Simulation summary

1. Ni4PtGa [No. 74]: r2SCAN net magnetization 0.39 μB/atom